Simulation summary

Compound & Symmetry & System & expt. & Theory & Result \\
\hline
Li3VO4 & I-42m & - & - & r²SCAN+U & density 2.69 g/cm³; energy above competing phases 17 meV/atom \\
Nb$_5$Re$_3$ & #229 & - & - & revTPSS & density 13.01 g/cm³; states at Fermi level 0.44 per eV per atom \\
Sc$_3$Pb$_2$N$_2$ & #164 & - & - & r²SCAN & density 7.77 g/cm³; energy above competing phases 86 meV/atom; cohesive energy 5.21 eV/atom; states at Fermi level 0.22 per eV per atom \\
Sr$_3$Ti$_2$O$_7$ & #123 & - & - & r²SCAN & density 5.05 g/cm³; energy above competing phases 0 meV/atom; cohesive energy 6.27 eV/atom \\
NaNi$_2$Ge$_2$ & #139 & - & - & r²SCAN & density 6.01 g/cm³; energy above competing phases 39 meV/atom; cohesive energy 3.85 eV/atom; states at Fermi level 0.58 per eV per atom \\
CrAs2 & C2/m & no spin & - & r²SCAN & density 7.40 g/cm³; cohesive energy 3.09 eV/atom; states at Fermi level 0.337 per eV per atom \\
Cr$_2$V$_4$N$_7$ & #187 & - & - & r²SCAN & density 6.26 g/cm³; energy above competing phases 116 meV/atom; cohesive energy 5.54 eV/atom; states at Fermi level 0.15 per eV per atom \\
aluminum orthoborate & #15 & - & - & r²SCAN & density 3.81 g/cm³; energy above competing phases 51 meV/atom; cohesive energy 6.57 eV/atom \\
ZrTa$_2$PbC$_2$ & #164 & - & - & r²SCAN & density 11.72 g/cm³; energy above competing phases 81 meV/atom; cohesive energy 7.22 eV/atom; states at Fermi level 0.44 per eV per atom \\
AgIn17Sb6S36 & Pm & - & - & HSEsol & density 4.76 g/cm³ \\
PbYIn$_9$Hf(BO$_3$)$_{12}$ & #143 & - & - & r²SCAN & density 5.58 g/cm³; cohesive energy 5.96 eV/atom \\
iron(II) niobate & #136 & - & - & r²SCAN+U & density 5.36 g/cm³; energy above competing phases 24 meV/atom \\
FeIn$_2$ & #123 & - & - & r²SCAN & density 7.61 g/cm³; cohesive energy 3.10 eV/atom; states at Fermi level 0.242 per eV per atom \\
UMgPt$_6$ & #123 & - & - & r²SCAN & density 18.08 g/cm³; energy above competing phases -32 meV/atom; cohesive energy 5.94 eV/atom; states at Fermi level 0.54 per eV per atom \\
Ba$_2$Sr$_3$BiCuTi$_5$O$_{18}$ & #143 & - & - & r²SCAN & density 6.00 g/cm³; cohesive energy 6.00 eV/atom \\
germanium telluride & #62 & - & GeTe (R3m): density = 6.2 g/cm³ (approximate), cohesive energy = 589 kJ/mol (heats of formation) & r²SCAN+rVV10 & density 5.84 g/cm³; energy above competing phases 58 meV/atom; cohesive energy 3.28 eV/atom \\
KY$_3$S$_5$ & #63 & - & - & r²SCAN+rVV10 & density 3.46 g/cm³; energy above competing phases 54 meV/atom; cohesive energy 5.53 eV/atom \\
NaSc6OsBr12 & R-3 & - & - & r²SCAN & density 4.28 g/cm³; energy above competing phases 23 meV/atom; cohesive energy 4.18 eV/atom \\
TlCuZn$_{10}$S$_{12}$ & #8 & - & - & r²SCANh & density 4.51 g/cm³; energy above competing phases 23 meV/atom \\
ordered BeSn$_{0.5}$Si$_{0.5}$As$_2$ & #7 & - & - & r²SCAN & density 4.68 g/cm³; cohesive energy 3.61 eV/atom \\
hollandite-type KMn$_4$O$_8$ & - & - & - & PBEsol & density 4.86 g/cm³; energy above competing phases -9 meV/atom; states at Fermi level 0.26 per eV per atom \\
hexagonal TaPaRb$_2$O$_6$ & P6$_3$/mmc & - & - & r²SCAN & density 7.07 g/cm³; energy above competing phases 18 meV/atom; cohesive energy 6.37 eV/atom \\
SrMnSiO5 & C2/c & - & - & r²SCAN & density 4.53 g/cm³; energy above competing phases 36 meV/atom; cohesive energy 5.75 eV/atom \\
Zr$_3$NiP$_2$ & #62 & - & - & r²SCAN & density 6.51 g/cm³; energy above competing phases 18 meV/atom; cohesive energy 5.99 eV/atom; states at Fermi level 0.56 per eV per atom \\